DFT results

* CdZnGe2As4 [I-4]: DFT-r2SCAN per-atom electron population of the occupied Ge(4p) states 2.4, per-atom electron population of the occupied As(4s) states 1.7, mean energy of the filled arsenic 4s states measured from the valence band edge -10.96 eV, per-atom electron population of the occupied As(4p) states 3.9, mean energy of the filled arsenic 4p states measured from the valence band edge -2.90 eV
* Cs3CrF7 [Pbam]: r2SCAN+U formation energy relative to the convex hull 0.0 meV/atom, ρ_calc 4.44 g/cm³
* Ba3Pd4As4 [C2/m]: DFT-r2SCAN nearest-neighbour Pd–As distance 2.53 Å, nearest-neighbour Ba–Pd distance 3.36 Å
* VFe2Co [F-43m]: DFT-r2SCAN unscreened free-electron (Drude) plasma energy 4.08 eV, lowest-energy plasmon 15.43 eV, absorptance averaged over the solar spectrum in the opaque limit 40 %, visible light transmission (VLT) through a 10 nm film 14 %, mean imaginary part of the interband dielectric function from 800 to 2500 nm 41
* KRhCdH6 [P312]: DFT-HSE06 calculated band gap 3.26 eV
* MgPd3H [Pm-3m]: DFT-r2SCAN R(450 nm) 53 %, R(550 nm) 54 %, R(633 nm) 54 %, R(650 nm) 54 %
* NaScAs2O7 [C2]: DFT-r2SCAN per-atom electron population of the occupied Sc(3d) states 1.1, mean energy of the filled scandium 3d states measured from the valence band edge -2.65 eV, per-atom electron population of the occupied As(4s) states 0.5, mean energy of the filled arsenic 4s states measured from the valence band edge -8.26 eV, per-atom electron population of the occupied As(4p) states 1.2, mean energy of the filled arsenic 4p states measured from the valence band edge -4.44 eV
* InHfIrO6 [P42nm]: DFT-r2SCAN formation energy relative to the convex hull 71 meV/atom, crystal binding energy relative to isolated atoms 5.69 eV/atom, ρ_calc 8.86 g/cm³, SOC-corrected formation energy -2.042 eV/atom